Within r2SCAN+D3(BJ), the point defect As_Se (site 1 of 3) in hexagonal TaW₃S₂Se₆ (P-6m2, no. 187) (1 out of 18) is found to have an energy of substitution of 1.78 eV.

Within DFT-HSE06, the point defect As_Sb (next to 4 Al) in orthorhombic ordered Ga₀.₂₅Al₀.₇₅Sb (Amm2, no. 38) (1 out of 16) (remark: doubtful: it includes the strain energy of another functional's geometry) is found to have an energy of substitution of -0.53 eV.

Within SevenNet-l3i5 (machine-learned potential), the point defect Nb_Ta (site 1 of 2) in 4Hb-tantalum disulfide (P6₃/mmc, no. 194) (1 out of 12) (remark: doubtful: it includes the strain energy of another functional's geometry) is found to have an energy of substitution of 0.14 eV.

Within PET-OMat-S (machine-learned potential), the point defect Hf_Th in rhombohedral Th₂Fe₁₇H₃ (R-3m, no. 166) (1 out of 4) is found to have an energy of substitution of 0.30 eV.

Si substituting for P in Ag2HPS4 (P1) (1 in 4) was studied in DFT-HSE06 (remark: doubtful: it includes the strain energy of another functional's geometry), where its energy of substitution equals -0.06 eV.

Within AM05, the point defect Ge_Al (next to 12 Al) in cubic AuAl₇ (Fm-3m, no. 225) (1 out of 56) (remark: doubtful: it includes the strain energy of another functional's geometry) is found to have an energy of substitution of 0.25 eV.

The point defect P_N (5-fold site) in orthorhombic CsLi₂H₆N₃ (Cmcm, no. 63) (1 out of 12) was studied in DFT-HSE06 (remark: doubtful: it includes the strain energy of another functional's geometry), where its energy of substitution equals 0.70 eV.

Within DFT-HSE06, the point defect I_Te (next to 1 Hg, 1 Mg and 2 Zn) in monoclinic ordered Mg₀.₅Hg₀.₂₅Zn₀.₂₅Te (Pm, no. 6) (1 out of 16) is found to have an energy of substitution of 0.95 eV.

The point defect Sn_In in tetragonal Au₂Zn₂In (I4/mmm, no. 139) (1 out of 5) was studied in DFT-r2SCAN, where its energy of substitution equals 0.25 eV.

The point defect Ge_As (site 1 of 2) in orthorhombic ordered AlP₀.₅As₀.₅ (C222, no. 21) (1 out of 12) was studied in DFT-PBEsol, where its energy of substitution equals 2.00 eV.

Within BEEF-vdW, Sc substituting for La in Rb2LaOsO6 (Fm-3m) (1 in 4) is found to have an energy of substitution of 1.12 eV.

Within DFT-PBEsol, the point defect Br_B in AlB2-type vanadium diboride (1 out of 16) (remark: doubtful: the cell isn't fully relaxed) is found to have an energy of substitution of 9.81 eV.

Within DFT-r2SCAN, the point defect Ca_Rb in rhombohedral Rb₂CdSnCl₆ (R-3, no. 148) (1 out of 8) (remark: doubtful) is found to have an energy of substitution of -0.04 eV.

Within r2SCAN+rVV10, the point defect Re_Ga in hexagonal gallium nitride (1 out of 18) is found to have an energy of substitution of 5.37 eV.

Within DFT-HSE06, Mo substituting for Ti in TiNb2Al2 (P4/mbm) (1 in 6) is found to have an energy of substitution of 0.38 eV.

Hg substituting for Cd in CdZnSi2P4 (I-4) (1 in 5) was studied in SevenNet-0 (machine-learned potential), where its energy of substitution equals 0.52 eV.

Within vdW-DF3-opt2, the point defect Si_Ga in hexagonal Au₉Ga₂Bi (P6/mmm, no. 191) (1 out of 6) (remark: doubtful: it includes the strain energy of another functional's geometry) is found to have an energy of substitution of 0.69 eV.

Within DFT-HSE06, the point defect Br_Se in α-copper indium diselenide (1 out of 16) (remark: doubtful: it includes the strain energy of another functional's geometry) is found to have an energy of substitution of 1.23 eV.

Within r2SCAN+rVV10, the point defect Au_Ag (site 2 of 4) in monoclinic Ag₄HgGe₂S₇ (Cc, no. 9) (1 out of 8) is found to have an energy of substitution of 0.37 eV.

Within DFT-HSE06, As substituting for P in In3N2P (Cc) (1 in 6) (remark: doubtful: it includes the strain energy of another functional's geometry) is found to have an energy of substitution of 0.23 eV.

Within PET-OMat-S+D3(BJ) (machine-learned potential), Sb substituting for Pt (site 1 of 2) in SnPt3Se8 (C2/m) (1 in 6) (remark: doubtful: it relaxed to a cell whose proportions differ from the given one's by over 8%) is found to have an energy of substitution of 0.82 eV.

Zn substituting for Cd (site 1 of 8) in Cd4S3Se (R3m) (1 in 24) was studied in DFT-HSE06, where its energy of substitution equals -0.21 eV.

Within DFT-HSE06, the point defect Sr_Ca in rhombohedral ordered Ba₀.₅Ca₀.₅ (R-3m, no. 166) (1 out of 16) is found to have an energy of substitution of -0.10 eV.

Within PET-OMat-S (machine-learned potential), the point defect In_Sn (site 2 of 3) in trigonal Pb₃Sn₃SSe₅ (P3m1, no. 156) (1 out of 12) is found to have an energy of substitution of 0.11 eV.

Within PET-OMat-S (machine-learned potential), Mg substituting for Cu in Ba2Cu2SSe2 (C2/m) (1 in 8) is found to have an energy of substitution of -1.03 eV.

Mo substituting for Hf in MgHfBi (I4/mmm) (1 in 10) was studied in mBEEF (remark: doubtful: it includes the strain energy of another functional's geometry), where its energy of substitution equals 1.23 eV.

Within DFT-HSE06, C substituting for Ge in hexagonal GeSb4Te7 (P-3m1) (1 in 4) (remark: doubtful: it includes the strain energy of another functional's geometry) is found to have an energy of substitution of 4.47 eV.

Within PET-OMat-S+D3(BJ) (machine-learned potential), the point defect Se_I (1-fold site) in triclinic tellurium tetraiodide (TeI₄) (P-1, no. 2) (1 out of 24) is found to have an energy of substitution of 1.44 eV.

Nb substituting for Ti in TiAl7 (C2/m) (1 in 9) was studied in MACE-MPA-0 (machine-learned potential), where its energy of substitution equals 0.13 eV.

Within DFT-HSE06, the point defect Pt_Co (next to 4 Co, 4 Ru and 4 Ta) in tetragonal Ta₂Ru₃Co₃ (P4mm, no. 99) (1 out of 12) is found to have an energy of substitution of -1.91 eV.

Within DFT-PBEsol, the point defect Fe_Cu in tetragonal Ru₂NiCu (P4/mmm, no. 123) (1 out of 9) (remark: doubtful) is found to have an energy of substitution of -0.50 eV.

The point defect Bi_Pb in orthorhombic PbClBr (Pnma, no. 62) (1 out of 8) was studied in DFT-r2SCAN, where its energy of substitution equals 2.19 eV.